reduced-density amorphous InGaZnO₄ (ρ = 5.24 g cm⁻³), O atom (neighbours Ga at 1.84 Å (which has 4 O), Ga at 1.97 Å (5 O), Zn at 2.03 Å (5 O), In at 2.64 Å (5 O); 2.25 Å from the defect) at an O vacancy (charge +2; the missing O was bonded to 1 In and 2 Ga; nearest metals Ga at 2.0 Å, In at 2.6 Å, Zn at 2.8 Å, Ga at 2.8 Å and Ga at 3.2 Å) by r2SCAN with half a core hole (remark: such values missed their lab check; a learned potential made the glass; includes a lasting rearrangement of the glass) → O K-edge XANES onset shift (same atom, with defect minus without) -0.14 eV, O K-edge NEXAFS centroid shift referenced to the same atom without the defect -0.26 eV
indium gallium oxide (amorphous, 1 In per 2 Ga), O atom (of a hydroxyl; neighbours Ga at 2.00 Å (which has 5 O), In at 2.19 Å (5 O), In at 2.40 Å (6 O); H at 0.986 Å; 0.99 Å from the defect) at interstitial H (charge +1; as a hydroxyl; nearest metals Ga at 2.5 Å, In at 2.6 Å, Ga at 2.6 Å, In at 2.7 Å and In at 2.9 Å) by LAK with a full core hole on r2SCAN geometries (remark: such values missed their lab check; a learned potential made the glass) → O K-edge XANES onset shift (same atom, with defect minus without) 2.01 eV, O K-edge NEXAFS centroid shift referenced to the same atom without the defect 0.82 eV
indium zinc oxide (amorphous, 1 In per 5 Zn), O atom (neighbours Zn at 1.89 Å (which has 3 O), Zn at 1.94 Å (3 O), Zn at 1.99 Å (4 O), In at 2.23 Å (6 O); 3.45 Å from the defect) at an O vacancy (charge +2; the missing O was bonded to 4 Zn; nearest metals Zn at 2.1 Å, Zn at 2.5 Å, Zn at 2.6 Å, Zn at 2.7 Å and Zn at 3.7 Å) by LAK with a full core hole on r2SCAN geometries (remark: such values missed their lab check; a learned potential made the glass; includes a lasting rearrangement of the glass) → O K-edge XANES onset shift (same atom, with defect minus without) -0.18 eV, O K-edge NEXAFS centroid shift referenced to the same atom without the defect 0.14 eV
amorphous multicomponent oxide with In, Ga and Zn cations in a mole ratio of 2:3:1, O atom (neighbours Ga at 1.90 Å (which has 5 O), In at 2.16 Å (5 O), In at 2.17 Å (6 O); 3.92 Å from the defect) at an O vacancy (charge 0; the missing O was bonded to 1 In and 2 Ga; nearest metals Ga at 1.4 Å, Ga at 1.7 Å, In at 2.3 Å, Ga at 3.5 Å and Zn at 3.6 Å) by r2SCAN with a full core hole (remark: such values missed their lab check; a learned potential made the glass) → O K-edge XANES onset shift (same atom, with defect minus without) -0.43 eV, O K-edge NEXAFS centroid shift referenced to the same atom without the defect -0.09 eV
amorphous multicomponent oxide with In, Ga and Zn cations in a mole ratio of 2:1:3, O atom (neighbours Zn at 1.88 Å (which has 4 O), Zn at 1.91 Å (4 O), Zn at 1.93 Å (4 O); 2.98 Å from the defect) at an O vacancy (charge 0; the missing O was bonded to 2 In, 1 Ga and 1 Zn; nearest metals In at 2.3 Å, In at 2.4 Å, Zn at 2.5 Å, Ga at 3.0 Å and Zn at 3.2 Å) by LAK with a full core hole on r2SCAN geometries (remark: such values missed their lab check; a learned potential made the glass) → O K-edge XANES onset shift (same atom, with defect minus without) -0.39 eV, O K-edge NEXAFS centroid shift referenced to the same atom without the defect -0.09 eV
gallium zinc oxide (amorphous, 2 Ga per 1 Zn), O atom (neighbours Ga at 1.84 Å (which has 4 O), Ga at 1.95 Å (3 O), Zn at 2.03 Å (4 O), Zn at 2.38 Å (5 O); 3.26 Å from the defect) at an O vacancy (charge 0; the missing O was bonded to 2 Ga and 1 Zn; nearest metals Ga at 1.5 Å, Ga at 1.5 Å, Zn at 2.3 Å, Ga at 2.9 Å and Ga at 3.3 Å) by r2SCAN with a full core hole (remark: such values missed their lab check; a learned potential made the glass) → O K-edge XANES onset shift (same atom, with defect minus without) -0.38 eV, O K-edge NEXAFS centroid shift referenced to the same atom without the defect 0.10 eV
gallium zinc oxide (amorphous, 1 Ga per 1 Zn), O atom (neighbours Ga at 1.92 Å (which has 4 O), Zn at 2.00 Å (4 O), Zn at 2.01 Å (4 O), Zn at 2.15 Å (4 O); 3.04 Å from the defect) at an O vacancy (charge 0; the missing O was bonded to 2 Ga and 1 Zn; nearest metals Ga at 1.7 Å, Zn at 1.9 Å, Ga at 2.9 Å, Ga at 3.0 Å and Ga at 3.6 Å) by LAK with a full core hole on r2SCAN geometries (remark: such values missed their lab check; a learned potential made the glass; includes a lasting rearrangement of the glass) → O K-edge XANES onset shift (same atom, with defect minus without) 0.86 eV, O K-edge NEXAFS centroid shift referenced to the same atom without the defect -0.01 eV
amorphous In-Ga oxide (In:Ga = 1:5), O atom (of a hydroxyl; neighbours Ga at 2.00 Å (which has 5 O), In at 2.22 Å (6 O), In at 2.32 Å (5 O); H at 0.991 Å; 0.99 Å from the defect) at interstitial H (charge +1; as a hydroxyl; nearest metals Ga at 2.5 Å, Ga at 2.6 Å, In at 2.8 Å, Ga at 2.8 Å and In at 2.9 Å) by r2SCAN with a full core hole (remark: such values missed their lab check; a learned potential made the glass) → O K-edge XANES onset shift (same atom, with defect minus without) 2.10 eV, O K-edge NEXAFS centroid shift referenced to the same atom without the defect 1.06 eV